First-principles data

| Crystal | Space group | System | Method | Remark | Result |
|---|---|---|---|---|---|
| TiVO4 | C2/m | (001) surface, 12.3 Å film | DFT-r2SCAN | - | ionization potential 6.09 eV |
| MnFeSi | P-62m, No. 189 | aluminum on the iron site, 11.1% Al | HISS | - | density of states within about 0.4 eV of the Fermi level 0.230 states/eV per atom; spin polarisation near the Fermi level -2.31 %; net spin moment of the cell 46.25 μB; largest spin moment on one atom 3.720 μB |
| Cs2IrCl4IBr | I4mm, No. 107 | - | DFT-PBEsol | - | formation energy -1.20 eV per atom |
| La5PSe4 | I4/mmm, No. 139 | - | r2SCAN+rVV10 | - | formation energy -2.21 eV per atom |
| Ti2Si2MoC5 | R3m, No. 160 | neutral titanium on the silicon site (site 2 of 2), 40-atom cell, from the pure elements | SevenNet-0 (machine-learned potential) | - | formation energy -0.35 eV |
| BaAgZn2 | R-3m, No. 166 | neutral zinc on the silver site, 32-atom cell | WC | - | density of states within about 0.4 eV of the Fermi level 0.622 states/eV per atom |
| Ti2PdCu2(110) surface | P4/nmm, No. 129 | 6.7 Å film | DFT-HSE06 | doubtful: it includes the strain energy of another functional's geometry | surface energy 1.85 J/m² |
| TlCuBiCl6(100) surface | C2, No. 5 | 3.5 Å film | DFT-r2SCAN | - | ionization potential 6.77 eV |
| Pb2Sn2Se3Te | Amm2, No. 38 | - | DFT-HSE06 | - | hole mass (harmonic mean over directions) 0.115 m_e |
| MoPt5Cu4 | P4/mmm | (101) surface, 8.2 Å film | DFT-r2SCAN | - | surface energy 2.13 J/m² |
| TaW7 | P-4m2, No. 115 | neutral vacant tungsten site (site 3 of 3), 32-atom cell, W-rich | DFT-HSE06 | doubtful: it includes the strain energy of another functional's geometry | formation energy 4.58 eV |
| Mg5In | C2, No. 5 | - | DFT-r2SCAN | - | density of states within about 0.4 eV of the Fermi level 0.380 states/eV per atom |
| InGaAl3N5 | Imm2, No. 44 | - | DD-PBE0 | - | calculated widest gap near the Fermi level 3.562 eV; calculated gap between filled and empty levels 3.562 eV |
| Ru3Pt2Ni(010) surface | Cm, No. 8 | 4.1 Å film | HSE03 | doubtful | work function 4.72 eV |
| Sc6SiSe3S2 | C2/m, No. 12 | - | DFT-HSE06 | - | calculated band gap 0.00 eV |
| BaSr2Pd(001) surface | Cmcm, No. 63 | 10.4 Å film | DFT-HSE06 | - | calculated band gap 0.00 eV |
| HfTa4Ir5(110) surface | P4/mmm, No. 123 | 6.1 Å film | DFT-PBEsol | - | work function 4.60 eV |
| Ti4Mn3Fe | P4/mmm, No. 123 | magnesium on the titanium site (next to 8 Mn), 1 in 16 | PBEsol+DMFT | - | largest lasting moment of a d shell in the paramagnet 1.560 μB; largest instantaneous moment of a d shell 2.491 μB |
| L12 UIn3 | - | aluminum on the indium site, 1 in 24 | DFT-r2SCAN | - | density of states within about 0.4 eV of the Fermi level 0.484 states/eV per atom; net spin moment of the cell 0.000 μB |
| Tl4SSe | C2/m | (010) surface, 4.4 Å film | DFT-PBEsol | - | surface energy 0.28 J/m² |
| Hf2Ti2Al3 | Cmmm, No. 65 | neutral vacant hafnium site, 28-atom cell | mBEEF | - | density of states within about 0.4 eV of the Fermi level 0.705 states/eV per atom |
| Ir2InO6(11-20) surface | P-31m, No. 162 | 5.1 Å film | DFT-HSE06 | - | calculated band gap 0.64 eV |
| Ti2Pd2InGa | P-6m2, No. 187 | neutral vacant indium site, 36-atom cell | mBEEF | - | density of states within about 0.4 eV of the Fermi level 0.638 states/eV per atom |
| Co4FePtNi12 | P-1 | - | EAM (force field) | - | volume 11.1 Å³ per atom |
| AuCuSeS3 | P21/m, No. 11 | - | DFT-HSE06 | - | shortest distance between two atoms 2.079 Å |
| Y2Ni2Al | Immm | - | PBEsol+DMFT | - | largest lasting moment of a d shell in the paramagnet 0.063 μB; largest instantaneous moment of a d shell 1.005 μB; mass enhancement of the quasiparticles 1.149 |
| Hf2ZrSnSe8 | P3m1, No. 156 | - | DD-RSH-CAM | - | calculated widest gap near the Fermi level 1.071 eV; calculated gap between filled and empty levels 1.071 eV |
| W2Mo(001) surface | I4/mmm, No. 139 | 9.4 Å film | HSE03 | - | density of states within about 0.2 eV of the Fermi level 0.916 states/eV per atom |
| NbV2 | P63/mmc, No. 194 | molybdenum on the vanadium site (6-fold site), 4.17% Mo | LDA (VWN) | - | density of states within about 0.4 eV of the Fermi level 1.006 states/eV per atom |
| LuIrSn(10-10) surface | P-62m, No. 189 | 19.3 Å film | DFT-r2SCAN | - | work function 3.81 eV |
| WMoGeSi3 | Cmcm | - | HISS | - | calculated band gap 0.00 eV |
| germylpotassium | P21/m, No. 11 | antimony on the germanium site, 1 in 6 | DFT-PBEsol | doubtful | substitution energy 1.65 eV |